Calculated properties

transition-state theory on rev-vdW-DF2//r²SCAN+rVV10 (no better than guessing on published processes) predicts that the initial uptake of MoF6 after the inhibitor acetic acid (100 Pa; a full layer wherever it stays) on bare W(110) versus amorphous Si3N4 with 4.3 NH2 and 4.3 NH per nm² (precursor at 10 Pa) (remark: this method missed its lab check on sticking probabilities; first steps on ideal surfaces, not a film's selectivity; one patch of a glass that a learned potential made; the limits are for a further step that takes 1 s or no time; the slab has a lower form; this approach missed its lab check on selectivity; uptake on W(110) may be too low) has a lower bound on the base-10 logarithm of the uptake rate on W(110) relative to Si3N4 at 250 °C of -18.5, a lower bound on the base-10 logarithm of the uptake rate on W(110) relative to Si3N4 at 400 °C of -14.2, a log10(uptake rate on W(110) / uptake rate on Si3N4) at 250 °C, upper limit of 11.1 and a log10(uptake rate on W(110) / uptake rate on Si3N4) at 400 °C, upper limit of -10.2.